1. Mg2Ni3Rh (space group P63/mmc): r²SCAN calculated electronic band gap 0.00 eV